Computed values

Task: estimate the DFT (r2SCAN) result for Ni2Co3La (P6/mmm) (remark: the magnetic order is undecided).
Answer: magnetic moment per atom 0.85 μB per atom

Task: estimate the DFT (r2SCAN) result for Bi3Ni3O11 (Pn-3).
Answer: bulk modulus 176 GPa

Task: estimate the r2SCAN+rVV10 result for a (110) slab of AlCd2AgS4 (Pmn2_1).
Answer: surface energy 0.48 J/m^2

Task: estimate the the study of a defect (r2SCAN, against HSE06's band edges) result for Cl at an interstitial site in NbTiYO6 (P2_1/c).
Answer: formation energy of the defect with the Fermi level at mid-gap, under growth conditions that favour it 5.10 eV and interstitial incorporation energy of chlorine from its elemental phase, with the Fermi level at the centre of the band gap 3.90 eV

Task: estimate the r2SCAN+U result for VBO4 (I-4).
Answer: heat of formation -2.42 eV per atom

Q: What does hybrid DFT (HSE06) give for Mo2HgCaO8 (P2_1/c)?
A: The calculated smallest valence-to-conduction band separation at the same k-point is 4.23 eV and the calculated band gap in the presence of spin-orbit coupling is 4.03 eV.

Task: estimate the DFT (r2SCAN) result for the (102) surface of GaAlGeO5 (P21/c).
Answer: surface energy 1.07 J/m^2

Q: What does DFT (r2SCAN) give for RuPdSbTe3 (Pm) (remark: −3.16 eV on another face)?
A: The ΔEad(OH) − ΔEad(OOH) from DFT with r²SCAN is -3.41 eV.

Q: What does DFT (r2SCAN) give for CuAl3O6 (R-3) (remark: the magnetic order is undecided)?
A: The highest magnetic moment on any atom is 1.05 Bohr magnetons, the spontaneous magnetization is 0.27 T and the energy gain of the FM state over the most stable alternative spin configuration is 0.0 meV per magnetic atom.

Task: estimate the r2SCAN+rVV10 result for In5Zr2Te2 (I4/mmm) (nonmagnetic calculation).
Answer: heat of formation -0.41 eV per atom

Q: What does r2SCAN+rVV10, without spin-orbit coupling, averaged at 300 K, over all directions give for Fe2SrOS2 (Pmmn)?
A: The average effective mass of holes is 6.33 m_0.

Measurements on YCuO2 (phase not stated) find an optical gap of 3.5 eV.
Q: What does DFT (r2SCAN) give for 2H-YCuO2 (P63/mmc)?
A: The calculated E_gap is 2.96 eV.